Computed values

r²SCAN on r²SCAN+rVV10 geometries predicts that HfS2, P-3m1 phase, with 11.1% of Hf replaced by Ta (1.7 × 10^21 cm^-3) (layered bulk crystal, periodic neutral dopants, pristine r2SCAN+rVV10 cell, no SOC) (remark: not checked against measurements) has a Bloch character of the unfolded band at the Fermi energy of 78 %, a projection of the band onto Ta atoms at the Fermi surface of 34 % and a band weight on replaced host atom (undoped, at FS) of 8.2 %.
r²SCAN on r²SCAN+rVV10 geometries gives Sb-substituted 2H-MoTe2 (P63/mmc, 1% of Te replaced, N_Sb = 2.6×10²⁰ cm⁻³) (layered bulk crystal, periodic neutral dopants, pristine r2SCAN+rVV10 cell, no SOC) (remark: not checked against measurements) a Bloch character of the unfolded band at the Fermi energy of 65 %, a projection of the band onto Sb atoms at the Fermi surface of 6.7 % and a band weight on replaced host atom (undoped, at FS) of 0.3 %.